DFT results

According to HSE06+D3, Bi3SbSe2Te4 (space group Pm) has an energy of mixing from Sb2SeTe2 and Bi2SeTe2 in the R-3m structure of 1.710 meV/atom.